Simulation summary

Task: estimate the rev-vdW-DF2 on r2SCAN+rVV10 geometries result for one N2 molecule in amorphous Y2Si2O7 (remark: not checked against measurements; a learned potential made the glass).
Answer: energy of solution at the energetically preferred site (w.r.t. the free gas, negative means bound, median of 5 model cells) 0.38 eV

Q: What does r2SCAN on r2SCAN+rVV10 geometries give for one CH4 molecule in amorphous-phase TiSi₂O₆ (remark: not checked against measurements; a learned potential made the glass; in some cells counted from a lower form of the glass)?
A: The energy of solution at the energetically preferred site (w.r.t. the free gas, negative means bound, median of 5 model cells) is -0.05 eV.

Task: estimate the r2SCAN on r2SCAN+rVV10 geometries result for one N2 molecule in amorphous-phase GeO₂ (remark: not checked against measurements; a learned potential made the glass).
Answer: energy of solution at the energetically preferred site (w.r.t. the free gas, negative means bound, median of 5 model cells) -0.07 eV

Q: What does PBE0-D3(BJ) on r2SCAN+rVV10 geometries give for one NO molecule in amorphous SiO2 with one OH group to six Si (modelled as Si36O75H6) (remark: not checked against measurements; the glass is a bond-switching model; the search can miss sites where the gas takes an electron or reacts)?
A: The energy of solution at the energetically preferred site (w.r.t. the free gas, negative means bound, median of 5 model cells) is -0.29 eV.